{"compound": "BaTaNbO6", "space_group": "P312", "method": "DFT (PBE)", "total magnetic moment per atom [μB per atom]": 0.00}
{"compound": "NaClO4", "space_group": "I41/a", "method": "r2SCAN meta-GGA", "total magnetic moment per atom [μB per atom]": 0.00}
{"compound": "CsAcMgPoTe2", "space_group": "Cmcm, no. 63", "method": "r2SCAN meta-GGA", "cell volume per atom [Å^3/atom]": 44.7}
{"compound": "CeRhAs", "space_group": "Pnma", "method": "r2SCAN meta-GGA", "ΔEf [eV atom⁻¹]": -1.25}